First-principles data

We ran scalar-relativistic PBE0 on an isolated pair of neutral Cr and Co atoms (lowest electronic state found, relative to the separate atoms) (remark: not checked against measurements) and found that its interaction energy (1.8 Å apart) is 0.890 eV and its interaction energy (2 Å apart) is -0.253 eV.